Relaxed structures from a DFT study of these cases:
- GeCl4 adsorbed on Si0.5Ge0.5(100)-(2×1), with one Cl on each dimer atom
- the reaction GeCl4 → GeCl3* + Cl* (opening one of the surface's Si-Ge bonds) on Si0.5Ge0.5(100)-(2×1), with one Cl on each dimer atom

They can include metastable forms and reference structures, such as a clean host or a free molecule. Learned potentials proposed many of the starting structures, and made any amorphous part.

A slab (Cl12Ge29H16Si28), relaxed in r2SCAN+rVV10 with the first 32 atoms held:
85
Lattice="11.0667 0 0 0 11.0667 0 0 0 30" pbc="T T F"
H 3.596 0.844 6.008
H 9.13 0.837 6.006
H 4.704 1.918 6.013
H 10.255 1.961 6.027
H 0.814 3.578 6.035
H 6.37 3.603 6.013
H 1.926 4.693 6.019
H 7.489 4.716 6.039
H 9.122 6.337 6.039
H 3.593 6.368 6
H 4.722 7.494 6.027
H 10.248 7.492 6.04
H 0.82 9.111 6.042
H 6.348 9.117 6.04
H 1.931 10.231 6.012
H 7.464 10.232 6.009
Ge 2.767 0 6.954
Ge 8.3 0 6.954
Si 0 2.767 6.954
Ge 5.533 2.767 6.954
Ge 2.767 5.533 6.954
Si 8.3 5.533 6.954
Si 0 8.3 6.954
Si 5.533 8.3 6.954
Si 1.383 1.383 8.337
Ge 6.917 1.383 8.337
Si 4.15 4.15 8.337
Ge 9.683 4.15 8.337
Si 1.383 6.917 8.337
Si 6.917 6.917 8.337
Ge 4.15 9.683 8.337
Ge 9.683 9.683 8.337
Si 2.726 2.804 9.669
Si 0.047 5.513 9.697
Ge 5.536 5.533 9.717
Ge 2.753 8.28 9.734
Si 8.258 8.302 9.682
Si 5.545 11.049 9.71
Ge 0.001 0.044 9.757
Ge 8.331 2.742 9.779
Ge 4.114 1.383 10.99
Ge 9.66 6.897 10.985
Si 1.366 4.125 11.121
Si 6.935 4.161 11.059
Si 1.402 9.703 11.057
Si 9.714 1.401 11.215
Ge 4.163 6.923 11.208
Ge 6.903 9.666 11.156
Ge 5.537 2.774 12.372
Si 8.279 5.538 12.368
Ge 11.056 8.322 12.359
Si 2.769 11.055 12.379
Si 0.034 2.766 12.566
Ge 2.729 5.491 12.59
Si 5.536 8.307 12.629
Ge 8.336 11.062 12.613
Si 1.432 1.296 13.827
Si 6.969 6.844 13.838
Ge 6.834 1.415 13.932
Ge 4.219 4.101 13.937
Ge 9.652 4.23 13.858
Ge 1.294 6.966 13.914
Si 9.775 9.628 13.886
Si 4.103 9.767 13.852
Si 5.014 0.446 15.133
Ge 3.269 2.183 15.114
Ge 7.762 3.329 15.133
Si 6.04 5.098 15.125
Si 10.55 6.035 15.144
Ge 8.812 7.781 15.074
Ge 2.245 8.878 15.095
Si 0.477 10.606 15.08
Cl 11.039 0.056 16.996
Cl 5.569 5.634 17.043
Cl 2.717 2.681 17.144
Cl 11.039 5.512 17.057
Cl 2.744 8.391 17.144
Cl 8.193 8.378 17.059
Cl 5.489 11.008 17.057
Cl 8.276 2.859 17.182
Cl 10.947 8.203 19.613
Cl 8.494 5.747 19.734
Cl 7.705 9.027 20.503
Ge 9.206 7.536 20.613
Cl 9.672 7.172 22.645

A slab (Cl12Ge29H16Si28), relaxed in r2SCAN+rVV10 with the first 32 atoms held:
85
Lattice="11.0667 0 0 0 11.0667 0 0 0 30" pbc="T T F"
H 3.596 0.844 6.008
H 9.13 0.837 6.006
H 4.704 1.918 6.013
H 10.255 1.961 6.027
H 0.814 3.578 6.035
H 6.37 3.603 6.013
H 1.926 4.693 6.019
H 7.489 4.716 6.039
H 9.122 6.337 6.039
H 3.593 6.368 6
H 4.722 7.494 6.027
H 10.248 7.492 6.04
H 0.82 9.111 6.042
H 6.348 9.117 6.04
H 1.931 10.231 6.012
H 7.464 10.232 6.009
Ge 2.767 0 6.954
Ge 8.3 0 6.954
Si 0 2.767 6.954
Ge 5.533 2.767 6.954
Ge 2.767 5.533 6.954
Si 8.3 5.533 6.954
Si 0 8.3 6.954
Si 5.533 8.3 6.954
Si 1.383 1.383 8.337
Ge 6.917 1.383 8.337
Si 4.15 4.15 8.337
Ge 9.683 4.15 8.337
Si 1.383 6.917 8.337
Si 6.917 6.917 8.337
Ge 4.15 9.683 8.337
Ge 9.683 9.683 8.337
Si 2.725 2.805 9.668
Si 0.047 5.514 9.697
Ge 5.536 5.533 9.717
Ge 2.753 8.28 9.735
Si 8.258 8.301 9.682
Si 5.546 11.048 9.709
Ge 0.002 0.044 9.757
Ge 8.331 2.742 9.778
Ge 4.115 1.382 10.986
Ge 9.66 6.896 10.987
Si 1.366 4.127 11.121
Si 6.937 4.161 11.059
Si 1.401 9.701 11.059
Si 9.715 1.402 11.215
Ge 4.161 6.923 11.208
Ge 6.903 9.665 11.156
Ge 5.537 2.774 12.368
Si 8.281 5.536 12.372
Ge 11.055 8.32 12.365
Si 2.772 11.055 12.375
Si 0.034 2.768 12.565
Ge 2.728 5.493 12.592
Si 5.534 8.307 12.628
Ge 8.336 11.063 12.61
Si 1.437 1.298 13.818
Si 6.967 6.843 13.837
Ge 6.832 1.415 13.927
Ge 4.219 4.099 13.933
Ge 9.654 4.229 13.865
Ge 1.294 6.965 13.923
Si 9.772 9.632 13.888
Si 4.103 9.768 13.851
Si 5.015 0.446 15.132
Ge 3.269 2.183 15.112
Ge 7.76 3.324 15.133
Si 6.038 5.096 15.124
Ge 8.807 7.782 15.071
Ge 2.243 8.884 15.096
Si 0.478 10.615 15.071
Si 10.544 6.041 15.151
Cl 11.033 0.096 16.974
Cl 5.554 5.628 17.039
Cl 2.711 2.69 17.138
Cl 10.991 5.559 17.087
Cl 8.193 8.32 17.074
Cl 2.746 8.407 17.147
Cl 5.506 11.007 17.052
Cl 8.271 2.841 17.179
Cl 10.99 8.591 19.628
Cl 8.505 11.012 19.583
Cl 7.771 7.804 20.632
Ge 9.255 9.312 20.6
Cl 9.745 9.855 22.585

A slab (Cl12Ge29H16Si28), relaxed in r2SCAN+rVV10 with the first 32 atoms held:
85
Lattice="11.0667 0 0 0 11.0667 0 0 0 30" pbc="T T F"
H 3.596 0.844 6.008
H 9.13 0.837 6.006
H 4.704 1.918 6.013
H 10.255 1.961 6.027
H 0.814 3.578 6.035
H 6.37 3.603 6.013
H 1.926 4.693 6.019
H 7.489 4.716 6.039
H 9.122 6.337 6.039
H 3.593 6.368 6
H 4.722 7.494 6.027
H 10.248 7.492 6.04
H 0.82 9.111 6.042
H 6.348 9.117 6.04
H 1.931 10.231 6.012
H 7.464 10.232 6.009
Ge 2.767 0 6.954
Ge 8.3 0 6.954
Si 0 2.767 6.954
Ge 5.533 2.767 6.954
Ge 2.767 5.533 6.954
Si 8.3 5.533 6.954
Si 0 8.3 6.954
Si 5.533 8.3 6.954
Si 1.383 1.383 8.337
Ge 6.917 1.383 8.337
Si 4.15 4.15 8.337
Ge 9.683 4.15 8.337
Si 1.383 6.917 8.337
Si 6.917 6.917 8.337
Ge 4.15 9.683 8.337
Ge 9.683 9.683 8.337
Si 2.725 2.804 9.667
Si 0.047 5.514 9.696
Ge 5.536 5.533 9.717
Ge 2.753 8.281 9.736
Si 8.258 8.302 9.681
Si 5.546 11.048 9.709
Ge 0.002 0.043 9.757
Ge 8.331 2.743 9.78
Ge 4.113 1.382 10.985
Ge 9.66 6.898 10.985
Si 1.366 4.126 11.119
Si 6.936 4.164 11.062
Si 1.4 9.701 11.062
Si 9.715 1.4 11.215
Ge 4.163 6.923 11.21
Ge 6.904 9.664 11.155
Ge 5.534 2.774 12.366
Si 8.28 5.543 12.373
Ge 11.054 8.318 12.366
Si 2.772 11.056 12.376
Si 0.035 2.766 12.563
Ge 2.727 5.491 12.589
Si 5.538 8.308 12.63
Ge 8.338 11.059 12.612
Si 1.435 1.296 13.822
Si 6.97 6.848 13.848
Si 4.105 9.768 13.849
Ge 6.831 1.413 13.922
Ge 4.216 4.097 13.933
Ge 9.655 4.23 13.857
Ge 1.294 6.961 13.92
Si 9.773 9.626 13.894
Si 5.016 0.446 15.131
Ge 3.268 2.181 15.114
Ge 7.757 3.328 15.116
Si 6.036 5.095 15.119
Ge 8.815 7.778 15.091
Ge 2.249 8.878 15.091
Si 0.483 10.605 15.073
Si 10.549 6.032 15.152
Cl 11.054 0.068 16.986
Cl 5.561 5.617 17.04
Cl 2.711 2.682 17.144
Cl 11.005 5.522 17.079
Cl 8.262 8.317 17.114
Cl 2.755 8.398 17.139
Cl 5.513 11.01 17.051
Cl 8.263 2.859 17.164
Cl 8.523 0.007 19.579
Cl 10.94 2.479 19.692
Ge 9.255 1.661 20.679
Cl 7.744 3.132 20.835
Cl 9.822 1.017 22.612

A slab (Cl12Ge29H16Si28), relaxed in r2SCAN+rVV10 with the first 32 atoms held:
85
Lattice="11.0667 0 0 0 11.0667 0 0 0 30" pbc="T T F"
H 3.596 0.844 6.008
H 9.13 0.837 6.006
H 4.704 1.918 6.013
H 10.255 1.961 6.027
H 0.814 3.578 6.035
H 6.37 3.603 6.013
H 1.926 4.693 6.019
H 7.489 4.716 6.039
H 9.122 6.337 6.039
H 3.593 6.368 6
H 4.722 7.494 6.027
H 10.248 7.492 6.04
H 0.82 9.111 6.042
H 6.348 9.117 6.04
H 1.931 10.231 6.012
H 7.464 10.232 6.009
Ge 2.767 0 6.954
Ge 8.3 0 6.954
Si 0 2.767 6.954
Ge 5.533 2.767 6.954
Ge 2.767 5.533 6.954
Si 8.3 5.533 6.954
Si 0 8.3 6.954
Si 5.533 8.3 6.954
Si 1.383 1.383 8.337
Ge 6.917 1.383 8.337
Si 4.15 4.15 8.337
Ge 9.683 4.15 8.337
Si 1.383 6.917 8.337
Si 6.917 6.917 8.337
Ge 4.15 9.683 8.337
Ge 9.683 9.683 8.337
Si 2.725 2.806 9.669
Si 0.046 5.514 9.697
Ge 5.537 5.532 9.718
Ge 2.752 8.279 9.735
Si 8.26 8.3 9.683
Si 5.545 11.048 9.708
Ge 0.002 0.043 9.757
Ge 8.329 2.743 9.779
Ge 4.115 1.384 10.986
Ge 9.659 6.897 10.989
Si 1.365 4.129 11.121
Si 6.937 4.162 11.064
Si 1.399 9.7 11.061
Si 9.714 1.402 11.215
Ge 4.162 6.923 11.209
Ge 6.903 9.664 11.155
Ge 5.536 2.775 12.372
Si 8.282 5.538 12.379
Ge 11.054 8.319 12.368
Si 2.773 11.056 12.375
Si 0.033 2.769 12.565
Ge 2.728 5.492 12.595
Si 5.535 8.306 12.63
Ge 8.335 11.062 12.611
Si 1.436 1.299 13.818
Si 6.966 6.845 13.848
Ge 6.834 1.415 13.929
Ge 4.217 4.098 13.94
Ge 9.654 4.228 13.872
Ge 1.294 6.965 13.928
Si 9.77 9.628 13.89
Si 4.103 9.769 13.853
Si 5.016 0.446 15.135
Ge 3.267 2.18 15.12
Ge 7.761 3.322 15.142
Si 6.037 5.093 15.129
Ge 8.807 7.783 15.089
Ge 2.241 8.887 15.099
Si 0.473 10.616 15.069
Si 10.545 6.04 15.157
Cl 11.035 0.12 16.969
Cl 5.555 5.625 17.046
Cl 10.995 5.557 17.093
Cl 8.243 8.325 17.105
Cl 5.5 11 17.057
Cl 2.709 2.677 17.152
Cl 8.271 2.832 17.185
Cl 2.734 8.421 17.153
Cl 8.39 10.981 19.597
Cl 10.913 8.606 19.752
Cl 0.529 0.861 20.444
Ge 10.152 10.385 20.607
Cl 9.707 10.053 22.648

A slab (Cl12Ge29H16Si28), relaxed in r2SCAN+rVV10 with the first 32 atoms held:
85
Lattice="11.0667 0 0 0 11.0667 0 0 0 30" pbc="T T F"
H 3.596 0.844 6.008
H 9.13 0.837 6.006
H 4.704 1.918 6.013
H 10.255 1.961 6.027
H 0.814 3.578 6.035
H 6.37 3.603 6.013
H 1.926 4.693 6.019
H 7.489 4.716 6.039
H 9.122 6.337 6.039
H 3.593 6.368 6
H 4.722 7.494 6.027
H 10.248 7.492 6.04
H 0.82 9.111 6.042
H 6.348 9.117 6.04
H 1.931 10.231 6.012
H 7.464 10.232 6.009
Ge 2.767 0 6.954
Ge 8.3 0 6.954
Si 0 2.767 6.954
Ge 5.533 2.767 6.954
Ge 2.767 5.533 6.954
Si 8.3 5.533 6.954
Si 0 8.3 6.954
Si 5.533 8.3 6.954
Si 1.383 1.383 8.337
Ge 6.917 1.383 8.337
Si 4.15 4.15 8.337
Ge 9.683 4.15 8.337
Si 1.383 6.917 8.337
Si 6.917 6.917 8.337
Ge 4.15 9.683 8.337
Ge 9.683 9.683 8.337
Si 2.725 2.805 9.668
Si 0.047 5.513 9.696
Ge 5.537 5.532 9.718
Ge 2.753 8.28 9.735
Si 8.258 8.301 9.682
Si 5.547 11.048 9.709
Ge 0.001 0.044 9.757
Ge 8.33 2.744 9.78
Ge 4.116 1.384 10.985
Ge 9.658 6.895 10.985
Si 1.366 4.127 11.12
Si 6.937 4.163 11.064
Si 1.4 9.701 11.057
Si 9.713 1.402 11.216
Ge 4.163 6.923 11.209
Ge 6.903 9.664 11.156
Ge 5.537 2.773 12.371
Si 8.281 5.54 12.378
Ge 11.053 8.318 12.36
Si 2.772 11.056 12.37
Si 0.033 2.768 12.564
Ge 2.729 5.492 12.59
Si 5.537 8.307 12.63
Ge 8.335 11.062 12.612
Si 1.436 1.297 13.815
Si 6.969 6.847 13.85
Si 4.102 9.77 13.845
Ge 6.832 1.414 13.932
Ge 4.218 4.099 13.935
Ge 9.655 4.229 13.868
Ge 1.293 6.965 13.916
Si 9.772 9.626 13.886
Si 5.01 0.446 15.131
Ge 3.265 2.183 15.111
Ge 7.762 3.324 15.136
Si 6.038 5.094 15.127
Ge 8.813 7.783 15.088
Ge 2.246 8.88 15.089
Si 0.478 10.61 15.064
Si 10.549 6.04 15.151
Cl 11.008 0.112 16.957
Cl 5.556 5.624 17.044
Cl 2.705 2.68 17.139
Cl 11.012 5.555 17.084
Cl 8.261 8.33 17.107
Cl 2.772 8.375 17.124
Cl 5.478 11.003 17.057
Cl 8.275 2.843 17.181
Cl 0.023 8.508 19.681
Cl 2.444 10.991 19.792
Cl 10.192 0.71 20.346
Ge 0.624 10.304 20.623
Cl 0.885 9.957 22.693

A slab (Cl12Ge29H16Si28), relaxed in r2SCAN+rVV10 with the first 32 atoms held:
85
Lattice="11.0667 0 0 0 11.0667 0 0 0 30" pbc="T T F"
H 3.596 0.844 6.008
H 9.13 0.837 6.006
H 4.704 1.918 6.013
H 10.255 1.961 6.027
H 0.814 3.578 6.035
H 6.37 3.603 6.013
H 1.926 4.693 6.019
H 7.489 4.716 6.039
H 9.122 6.337 6.039
H 3.593 6.368 6
H 4.722 7.494 6.027
H 10.248 7.492 6.04
H 0.82 9.111 6.042
H 6.348 9.117 6.04
H 1.931 10.231 6.012
H 7.464 10.232 6.009
Ge 2.767 0 6.954
Ge 8.3 0 6.954
Si 0 2.767 6.954
Ge 5.533 2.767 6.954
Ge 2.767 5.533 6.954
Si 8.3 5.533 6.954
Si 0 8.3 6.954
Si 5.533 8.3 6.954
Si 1.383 1.383 8.337
Ge 6.917 1.383 8.337
Si 4.15 4.15 8.337
Ge 9.683 4.15 8.337
Si 1.383 6.917 8.337
Si 6.917 6.917 8.337
Ge 4.15 9.683 8.337
Ge 9.683 9.683 8.337
Si 2.725 2.804 9.668
Si 0.047 5.514 9.695
Ge 5.537 5.533 9.718
Ge 2.753 8.281 9.734
Si 8.258 8.302 9.682
Si 5.546 11.047 9.708
Ge 0.001 0.044 9.757
Ge 8.331 2.743 9.779
Ge 4.114 1.381 10.985
Ge 9.663 6.898 10.983
Si 1.364 4.126 11.119
Si 6.939 4.163 11.06
Si 1.401 9.701 11.059
Si 9.713 1.4 11.216
Ge 4.163 6.925 11.208
Ge 6.904 9.667 11.156
Ge 5.539 2.771 12.363
Si 8.286 5.54 12.368
Ge 11.054 8.322 12.364
Si 2.771 11.054 12.374
Si 0.033 2.766 12.563
Ge 2.726 5.494 12.585
Si 5.538 8.311 12.629
Ge 8.336 11.061 12.616
Si 1.432 1.294 13.817
Si 6.974 6.848 13.834
Ge 6.831 1.417 13.93
Ge 4.216 4.097 13.919
Ge 9.654 4.23 13.862
Ge 1.295 6.965 13.916
Si 9.772 9.626 13.894
Si 4.104 9.77 13.852
Si 5.008 0.454 15.132
Ge 3.261 2.189 15.103
Ge 7.757 3.332 15.13
Si 6.035 5.099 15.1
Si 10.551 6.036 15.148
Ge 8.812 7.777 15.087
Ge 2.247 8.879 15.095
Si 0.48 10.608 15.077
Cl 11.045 0.075 16.99
Cl 5.537 5.668 17
Cl 2.681 2.715 17.117
Cl 11.02 5.542 17.076
Cl 8.246 8.311 17.106
Cl 2.752 8.385 17.14
Cl 5.484 11.018 17.058
Cl 8.265 2.872 17.18
Cl 5.388 2.748 19.66
Cl 3.201 5.432 19.752
Cl 6.554 5.901 20.462
Ge 4.921 4.564 20.636
Cl 4.538 4.191 22.682
